With r²SCAN, we obtain for HgTeS$_3$ (Cc) a crystallographic density D$_x$ of 4.95 g/cc and a cohesive energy of 2.33 eV atom⁻¹.